Simulation summary

Q: What does GGA-PBEsol give for Ga substituting for Ge in CdGeO3 (R-3c) (1 in 8)?
A: The substitution energy is 0.98 eV.